Computed values

formula; symmetry; case; method; remark; result; experimental value
Ni4GeSi3; Pm; -; PET-OMat-S (machine-learned potential); -; lowest optical phonon at the zone centre (negative if imaginary) 137.0 cm⁻¹; -
AuCu3-type YSn3; Pm-3m; -; SevenNet-l3i5 (machine-learned potential); -; lowest optical phonon at the zone centre (negative if imaginary) 39.84 cm⁻¹; -
wurtzite gallium arsenide; P63mc; +2.4% (0001) biaxial strain; PBE+D3(BJ); -; lowest optical phonon at the zone centre (negative if imaginary) 52.19 cm⁻¹; -
zinc tin nitride; R3m; at the lattice parameters of ZnGeN2; r2SCAN; -; lowest optical phonon at the zone centre (negative if imaginary) 60.88 cm⁻¹; -
Al2GaSb3; P3m1; -; PET-OMAD-S (machine-learned potential); -; lowest optical phonon at the zone centre (negative if imaginary) 43.38 cm⁻¹; -
InBAlN3; P21; -; PET-OMat-S+D3(BJ) (machine-learned potential); -; lowest optical phonon at the zone centre (negative if imaginary) 141.4 cm⁻¹; -
ZrO2; Pca21; +3% biaxial strain in the (100) plane; PBE; -; "lowest optical phonon at the zone centre (negative if imaginary) 107.8 cm⁻¹; mean electronic relative permittivity 5.528; long-wavelength refractive index (mean over directions) 2.351"; unstrained ZrO2 (phase not stated): electronic permittivity = 4.8 (from refractive index squared), refractive index = 2.2 (at 633 nm)
Hf2NTe; Pmm2; -; MACE-MPA-0 (machine-learned potential); doubtful: it relaxed to a cell whose proportions differ from the given one's by over 8%; lowest optical phonon at the zone centre (negative if imaginary) 49.84 cm⁻¹; -